When a defect pair of a Bi substitutional and a C substitutional in alpha-Ge (total spin moment of 1 μB in the 0 charge state and 0 μB in the -1 charge state) is calculated with HSE, the mass-weighted displacement ΔQ between the charge states (0/-1) is 2.01 amu^½ Å and the largest displacement of an atom between the charge states (0/-1) is 0.28 Å.
We ran HSE06 on r2SCAN geometries on an O atom (neighbours Zn at 1.97 Å (which has 4 O), Zn at 1.98 Å (3 O), Zn at 2.07 Å (4 O), In at 2.31 Å (5 O); 2.62 Å from the defect) at an O vacancy holding one H (charge +1; as H on metal; the missing O was bonded to 2 In and 2 Zn; nearest metals Zn at 1.9 Å, Zn at 2.2 Å, In at 2.4 Å, In at 2.4 Å and Zn at 3.1 Å) in In-Zn-O in the amorphous phase (In:Zn at. ratio 1:3) (remark: such values missed their lab check; a learned potential made the glass) and found that its quadrupole coupling C_Q of ¹⁷O is 1.91 MHz and its field-gradient asymmetry η is 0.58.
When a Zn atom (bonded to 4 O; 3.88 Å from the defect) at interstitial H (charge -1; as a hydroxyl; nearest metals Zn at 2.4 Å, Zn at 2.5 Å, Ga at 2.5 Å, In at 2.8 Å and Ga at 3.0 Å) in amorphous multicomponent oxide with In, Ga and Zn cations in a mole ratio of 2:1:3 is calculated with r²SCAN (remark: such values missed their lab check; a learned potential made the glass; metals trap two of the electrons, and in HSE06 such forms are almost never as stable as charge +1; includes a lasting rearrangement of the glass), the quadrupole coupling C_Q of ⁶⁷Zn is 12.2 MHz and the field-gradient asymmetry η is 0.70.
When the conversion of HF + W(O)2(OH)(NHW(O)2(OH)) to W(O)2(OH)(NH2) + W(O)2F(OH) in water (purely implicit solvation in pure water, undissociated molecules at 1 M) is calculated with r2SCAN-D4/SMD//B3LYP-D4 (remark: checked against only a few measurements; the continuum hydrates HF too weakly), the Gibbs energy of reaction at 25 °C is -71.9 kJ/mol.
When Co at the coincidence interface of Mo(110) with two sheets of graphene (one solute atom per 1.12 nm², matched at 16:22 surface cells, rotated by 6.2°, graphene strained by -0.1% and -2.6%) is calculated with rev-vdW-DF2 (remark: the same calculation in r2SCAN missed its lab check; an idealized interface, with no sites tried inside the graphene), the Rice-Wang change in the work of separation per solute atom (negative if embrittling) (solute on the Mo fracture surface) is 0.10 eV.
We ran ωB97M-V/C-PCM//B3LYP-D4 on the aqueous reaction HF + Ti(OH)3(OSiF3) → SiF4 + Ti(OH)4 (undissociated molecules at 1 mol/L in pure water, no explicit solvent) (remark: checked against only a few measurements) and found that its Gibbs energy of reaction at 25 °C is 6.6 kJ/mol.
When a Cr atom occupying an Al lattice site in wurtzite AlN (P63mc) (charge +1, spin 1, about C3v symmetry, nucleus: Cr with 4 N at 1.86 to 1.89 Å, part of the defect and with the most spin) is calculated with PBEsol on HSE06 geometries, the net spin on the atom (in its Voronoi cell) is 1.849 electrons.
We ran CCSD(T)//ωB97X-D3(BJ) on the vapor-phase ligand metathesis of WHCl4 with AlH3 giving WH2Cl3 and AlH2Cl (remark: not checked against measurements; a structure keeps a stray imaginary mode; strong spin-orbit coupling is left out) and found that its reaction enthalpy at 298 K is -92.1 kJ/mol.
We ran rev-vdW-DF2 on Pd4 supported on trimethylsilylated α-cristobalite SiO2(101) with OSiMe3 and OH surface densities of 2.4 and 2.4 nm⁻², respectively (best structure from the search, no reaction with the substrate) (remark: the same calculation in r2SCAN+rVV10 missed its lab check; may include a change of the surface itself; an atom lies within the surface) and found that its energy per atom relative to the bulk metal is 1.91 eV and its binding energy per atom against free atoms (positive if bound) is 2.11 eV.
We ran HISS on a vacant Zn site in zinc-blende ZnSe (F-43m) (total magnetization (μB): 0 for q = 0, 1 for q = -1, metastable minimum for q = -1) (remark: one vibration describes it poorly; from an extrapolated curve; such barriers missed their lab check, and real ones can be far lower) and found that its Marcus capture barrier (electron capture at charge 0) is 0.01 eV, its classical capture barrier from the configuration-coordinate curves (hole capture at charge -1) is 0.39 eV and its Marcus capture barrier (hole capture at charge -1) is 0.13 eV.
We ran r²SCAN on Cu diffusion along the coincidence interface of Ir(111) with N-terminated TiN(111) (matched at 16:13 surface cells, rotated by 13.9°, TiN strained by 0.8% and 0.8%) (remark: this method missed its lab check; an idealized interface) and found that its migration barrier of the Cu interstitial or interstitialcy (along [-101]) is 1.69 eV and its migration barrier of the Cu interstitial or interstitialcy (along [1-21]) is 1.69 eV.
When an O atom (bonded to 4 In; 3.86 Å from the defect) at interstitial H (charge -1; as a hydroxyl; nearest metals In at 2.3 Å, In at 2.6 Å, In at 2.7 Å, In at 2.9 Å and In at 3.0 Å) in non-crystalline In2O3 is calculated with r²SCAN (remark: not checked against measurements; a learned potential made the glass; metals trap two of the electrons, and in HSE06 such forms are almost never as stable as charge +1; includes a lasting rearrangement of the glass; without the cell's charged background, about 0.2 eV higher per unit of positive charge; with the core hole its sign may differ), the initial-state O 1s binding-energy shift (relative to its element's mean in the defect-free film) is 0.14 eV and the initial-state O 1s binding-energy shift (relative to the same atom without the defect) is 0.14 eV.
When a suspended 6-cation-layer-thick membrane cut parallel to the (101) plane of polar orthorhombic HfO2 (Pmn2_1) (indices based on a 3.4 × 5.1 × 3.8 Å cell, 2 H2O uptake on each face per 26 Å² cell, faces named relative to the as-cut polar direction) is calculated with r2SCAN+rVV10 (remark: not checked against measurements; the film left that phase as it relaxed, and what it became depends on the search), the mean bond length in cation layer 1 (counted from the polarization's positive face) is 2.116 Å, the mean bond length in cation layer 2 (counted from the polarization's positive face) is 2.130 Å, the mean bond length in cation layer 3 (counted from the polarization's positive face) is 2.129 Å, the mean bond length in cation layer 4 (counted from the polarization's positive face) is 2.130 Å, the mean bond length in cation layer 5 (counted from the polarization's positive face) is 2.128 Å and the mean bond length in cation layer 6 (counted from the polarization's positive face) is 2.121 Å.
When a defect pair of a Cl atom occupying a C lattice site and a P atom occupying a C lattice site in 4H-SiC (P63mc) (4H polytype, charge -1, spin 1/2, on the hexagonal site of C and the quasi-cubic site of C, about C1 symmetry, nucleus: C with 4 Si at 1.87 to 1.89 Å, 4.42 Å from the atom with the most spin) is calculated with HSE (remark: probably depends on the cell's size), the isotropic ¹³C hyperfine coupling a is 21.9 MHz, the axial ¹³C hyperfine coupling b (A∥ = a + 2b) is 1.41 MHz, the net spin on the atom (in its Voronoi cell) is 0.015 electrons, the net s spin on the atom (in its PAW sphere) is 0.003 electrons and the net p spin on the atom (in its PAW sphere) is 0.007 electrons.
We ran LAK with a full core hole on r2SCAN geometries on an O atom (neighbours In at 2.09 Å (which has 6 O), Zn at 2.15 Å (5 O), In at 2.21 Å (6 O), In at 2.29 Å (6 O)) in amorphous multicomponent oxide with In, Ga and Zn cations in a mole ratio of 3:1:2 (quenched, defect-free, sample ID 7, 1 eV broadening applied, energy calibrant: measured ZnO peak) (remark: such values missed their lab check; a learned potential made the glass) and found that its onset of the O K-edge absorption (where the cross-section reaches 0.25 Mb) is 531.38 eV, its centroid of the O K-edge absorption (over 528 to 548 eV) is 538.23 eV, its peak energy of the O K-edge absorption (1st of 2 peaks) is 533.7 eV and its peak energy of the O K-edge absorption (2nd of 2 peaks) is 537.8 eV.
When a van der Waals bilayer of MoSSe in AbA BcB registry with the S sides of its two S-Mo-Se layers facing each other (at 2 GPa vertical pressure, sites listed from the bottom up, capitals for anions) is calculated with rev-vdW-DF2 with spin-orbit coupling (remark: not checked against measurements), the splitting of the top two valence bands at K is 111 meV and the mean electrostatic potential at the upper layer's atoms minus the lower's is -102.7 mV.
We ran r²SCAN on a defect pair of an Al atom occupying an Y lattice site and an O interstitial in cubic Y2O3 (C1 geometry, q = -2) and found that its mean distance from Al to 3 O neighbours (for the defect's Al) is 1.779 Å, its bond length O-Al (the shortest at the defect) is 1.747 Å and its net spin moment is 0 μB.
When substitutionally Sb-doped MgZnO2 (Pmc21, 6.25% of Mg sites, 1.3×10²¹ cm⁻³) (chemically ordered alloy, supercell of neutral dopants, lattice constants from undoped r2SCAN, m dopant site, SOC not included) is calculated with LAK on r2SCAN geometries (remark: the same calculation in HSE06 missed its lab check; another form is close in energy, and other methods may prefer it), the calculated change in the band gap (undoped host with as many electrons in jellium) is -0.011 eV, the rise of the absorption edge (undoped host with as many electrons in jellium) is 1.085 eV, the optical effective mass (undoped host with as many electrons in jellium) is 0.504 m_e and the unscreened plasma energy (undoped host with as many electrons in jellium) is 1.90 eV.
We ran r2SCAN ΔSCF on r2SCAN+rVV10 geometries on a surface Ga atom (bonded to 3 As, and to O of the adsorbate; 0.3 Å below the adsorbate-free surface's top heavy atom) beside the adsorbed product of the step MeOH → OMe* + H* (MeOH dissociates at a bond to H) on bare GaAs(110) (coverage 0.74 per nm²) (remark: its lab check passed, but had no case like this; its calibration, in a metal, may not carry over; the product may have lower forms) and found that its core-level Ga 2p3/2 binding energy (from the vacuum level of the adsorbate-free surface, calibrated to one measured line) is 1121.61 eV.
We ran ωB97M-V/SMD//B3LYP-D4 on the reaction SiH2(NH2)-SiH3 + HF2⁻ in water that cleaves the Si-Si bond (cluster model of Si-rich nitride) (associative attack at 1 molar etchant, with 3 more water molecules included explicitly) (remark: this method missed its lab check; the change with temperature is unreliable) and found that its Gibbs energy barrier at 80 °C (largest rise from the reactants or any minimum reached first) is 50.5 kJ/mol and its log10 of the Eyring rate per bond in s⁻¹ (80 °C, 1 mol/L of etchant) is 5.4.
We ran HISS on interstitial H in amorphous In-Ga-Zn-O with an In:Ga:Zn atomic ratio of 1:3:6 (sample #5 (154 atoms), Fermi level at the CBM, relative to ½H2) (remark: a learned potential made the glass; not checked against measurements; includes a lasting rearrangement of the glass) and found that its formation energy at the most stable site (charge -1, as a hydroxyl beside two trapped electrons) is -0.14 eV.
When an O atom (bonded to 3 In; 3.08 Å from the defect) at an O vacancy holding one H (charge +1; as H on metal; the missing O was bonded to 3 In and 1 Ga; nearest metals Ga at 1.9 Å, In at 2.1 Å, In at 2.3 Å, In at 2.7 Å and In at 3.6 Å) in amorphous In-Ga oxide (In:Ga = 1:2) is calculated with LAK on r2SCAN geometries (remark: such values missed their lab check; a learned potential made the glass), the quadrupole coupling C_Q of ¹⁷O is 4.97 MHz.
We ran binary-encounter-Bethe (BEB) theory on G0W0 levels//ωB97X-D3(BJ) on gaseous AlBr3(PMe3) (name: tribromo(trimethylphosphine)aluminium) (remark: not checked against measurements) and found that its total electron-impact ionization cross section at 70 eV is 28.9 Å², its total electron-impact ionization cross section at 100 eV is 27.0 Å², its total electron-impact ionization cross section at 200 eV is 20.3 Å², its total electron-impact ionization cross section at 500 eV is 11.4 Å² and its total electron-impact ionization cross section at 1000 eV is 6.77 Å².
When hexafluoroacetylacetone (enol) adsorbed on bare GaN(10-10) (coverage 1.01 per nm², reacted: split into C5HO2F6 (on Ga and N) and H (on N), 1 O-H bond opened) is calculated with rev-vdW-DF2//r2SCAN+rVV10 (remark: not checked against measurements; other products may be lower), the reactive adsorption energy from the gas (negative if exothermic) is -3.57 eV.